Pt5AlSn in P4/mmm by v2-sregTM => density of electronic states g(E) within roughly 0.4 eV on either side of the Fermi level 0.496 states/eV per atom
InAu6Mg in No. 187, neutral interstitial N, 24-atom host supercell by HSE06 => density of electronic states g(E) within roughly 0.4 eV on either side of the Fermi level 0.231 states/eV per atom
NiPt3Ca2Ge4 in No. 115, neutral vacancy on the Pt sublattice (4-fold site), 30-atom host supercell by r2SCAN+rVV10 => density of electronic states g(E) within roughly 0.4 eV on either side of the Fermi level 0.460 states/eV per atom
Ni3Co13 in No. 38, neutral vacancy on the Ni sublattice (next to 9 Co and 3 Ni), 32-atom host supercell by PBEsol => density of electronic states g(E) within roughly 0.4 eV on either side of the Fermi level 1.006 states/eV per atom, spin polarization P close to the Fermi level -56.52 %, total spin magnetic moment of the cell 45.43 μB, largest local magnetic moment (spin contribution) 1.718 μB
famatinite Cu3SbS4 by optB88-vdW => density of electronic states g(E) within roughly 0.4 eV on either side of the Fermi level 0.296 states/eV per atom
lanthanum ferrite in No. 62, O-site As (5-fold site), 1/24 substitution by PBEsol => density of electronic states g(E) within roughly 0.4 eV on either side of the Fermi level 0.515 states/eV per atom, spin polarization P close to the Fermi level -62.96 %, total spin magnetic moment of the cell 24.24 μB, largest local magnetic moment (spin contribution) 3.056 μB
Rh3Nb13 in No. 38, Rh-site Au (next to 12 Nb and 2 Rh), 1/6 substitution by PBEsol => density of electronic states g(E) within roughly 0.4 eV on either side of the Fermi level 0.839 states/eV per atom
Ga3CuBa in No. 107, neutral interstitial O, 25-atom host supercell by PBEsol => density of electronic states g(E) within roughly 0.4 eV on either side of the Fermi level 0.430 states/eV per atom
NiFeZrSi2 in No. 119, neutral vacancy on the Fe sublattice, 25-atom host supercell by HSE12s => density of electronic states g(E) within roughly 0.4 eV on either side of the Fermi level 0.237 states/eV per atom
ordered PtSe1.6Te0.4 in No. 156 by OFR2 => density of electronic states g(E) within roughly 0.4 eV on either side of the Fermi level 0.326 states/eV per atom
AuPdZr4 in No. 123, neutral vacancy on the Pd sublattice, 24-atom host supercell by r2SCAN => density of electronic states g(E) within roughly 0.4 eV on either side of the Fermi level 0.672 states/eV per atom
Ga5Mg2 in No. 139 by PBEsol => density of electronic states g(E) within roughly 0.4 eV on either side of the Fermi level 0.268 states/eV per atom
Ti6MoCo5 in C2/m, Al substituting for Co (site 2 of 3), 1 in 15 by PBEsol => density of electronic states g(E) within roughly 0.4 eV on either side of the Fermi level 0.919 states/eV per atom, spin polarization P close to the Fermi level 8.84 %, total spin magnetic moment of the cell 4.965 μB, largest local magnetic moment (spin contribution) 0.667 μB
TiPtTe4 in P-3m1 by PBEsol => density of electronic states g(E) within roughly 0.4 eV on either side of the Fermi level 0.535 states/eV per atom
Ru9WTa2 in No. 123, neutral W-on-Ru antisite defect (site 1 of 4), 48-atom host supercell by r2SCAN => density of electronic states g(E) within roughly 0.4 eV on either side of the Fermi level 0.978 states/eV per atom
RuFe3Ca2Si2P2 in No. 5 by PBEsol => density of electronic states g(E) within roughly 0.4 eV on either side of the Fermi level 0.703 states/eV per atom, alloy formation enthalpy from the I4mm parent compounds CaFe2SiP and CaRu2SiP 13.74 meV per atom